Calculated properties

formula, space group, theory, E_f [eV per atom]
cubic PuAcRb₂O₆, "Fm3̄m, #225", r²SCAN+U, -2.66